## a shorted capacitor of wurtzite Al0.67Sc0.33N (0001) between Mo(110) electrodes, 8 cation planes thick, ordered alloy with zigzag chains of the rarer cation, bcc Mo strained to fit the film, single domain, with Si in place of all the outermost cations at its top interface, polarized toward the top interface, planes counted from the interface that the polarization points away from
r²SCAN+rVV10 results
remark: not checked against measurements
plane-resolved DOS at E = E_F in cation plane no. 7: 0.0064 per eV per cation
plane-resolved DOS at E = E_F in cation plane no. 8: 0.051 per eV per cation

## amorphous indium gallium oxide with an atomic In:Ga ratio of 3:1, O atom (bonded to 4 In at 2.10 to 2.36 Å), quenched sample no. 7, free of defects
r2SCAN meta-GGA results
remark: such values missed their lab check; a learned potential made the glass
electric quadrupole coupling constant C_Q of the O-17 nucleus: -2.76 MHz
asymmetry η_Q of the quadrupole coupling tensor: 0.70

## ZB gallium monoarsenide, carbon interstitial, charge +1, C2v symmetry, atom: the defect's C, with 1 Ga and 2 As as neighbours
r2SCAN meta-GGA results
largest principal self-force constant with all other atoms frozen: 23.1 eV/Å²
self-force constant along the middle principal axis with the rest of the lattice frozen: 22.6 eV/Å²
on-site force constant along the softest direction (all other atoms fixed): 2.32 eV/Å²

## reaction Rh(CH2CHCHCH2)(Cp)* → Rh(CH2CHCCH2)(Cp)* + H* on Rh(111)
harmonic transition-state theory on optB88-vdW//rev-vdW-DF2 results
remark: the same calculation in rev-vdW-DF2 missed its lab check on barriers; an adsorbate's ring lies on the surface, and has nearly left its metal
log10 k_fwd (s⁻¹) at 200 °C: 5.8
log10 k_fwd (s⁻¹) at 300 °C: 6.9
log10 k_fwd (s⁻¹) at 400 °C: 7.8

## Cp–SiH bond breaking, cyclo[CH(SiH)CHCHCHCH]* → (Cp)* + SiH*, on Mo/Si-terminated tetragonal MoSi2 (110)
harmonic transition-state theory on r²SCAN+rVV10//rev-vdW-DF2 results
remark: the same calculation in rev-vdW-DF2 missed its lab check on barriers
log10 k_fwd (s⁻¹) at 200 °C: 5.5
log10 k_fwd (s⁻¹) at 300 °C: 7.0
log10 k_fwd (s⁻¹) at 400 °C: 8.1
log10 k_b (s⁻¹ per site, unit coverages) at 300 °C: 6.4

## bare tetragonal SrTiO3(001), SrO-ended, recoil ejection of O from the surface, kick along the outward normal to the O atom, which has 1 O-Ti and 4 O-Sr bonds to the surface and is outermost, 1.21 nm² cell at 0 K, one trajectory after a recoil of 10.05 eV
r²SCAN molecular dynamics results
remark: the fragment may still share charge with the slab where its flight was stopped
atomic-sphere magnetic moment of the O at t = 45.57 fs: 0.95 μ_B
atomic-sphere magnetic moment of the O at t = 53.79 fs: 0.99 μ_B

## gas-phase reaction between Ga(CH3)3 and atomic F yielding Ga(CH2)(CH3)2 and HF by abstraction
CCSD(T)//ωB97X-D3(BJ) results
remark: the same calculation in ωB97M-V missed its lab check on activation energies; its basis overbinds saddles with such heavy atoms, so the barrier is probably too low
activation enthalpy at 298 K relative to the separated reactants on the doublet surface: -152.3 kJ mol⁻¹

## diamond cubic elemental silicon (Fd-3m), tin-tellurium pair (Sn_Si–Te_Si), charge +1, spin 1/2, about C3v symmetry, nucleus: Si with 4 Si at 2.35 to 2.36 Å, 4.49 Å from the atom with the most spin, mean of 3 alike
HSE06 hybrid DFT results
remark: probably depends on the cell's size; the isotropic part lacks core polarization
isotropic HFCC of ²⁹Si: -13.3 MHz
anisotropic part b of the silicon-29 hyperfine interaction (where A∥ = a + 2b): -0.12 MHz